Q: What does r2SCAN meta-GGA give for Al2(SeO3)3 (P6_3/m, hexagonal)?
A: The net magnetization is 0.00 μB per atom.

Q: What does r2SCAN meta-GGA give for Cs2KBiF6 (R-3, rhombohedral)?
A: The heat of formation is -2.86 eV/atom.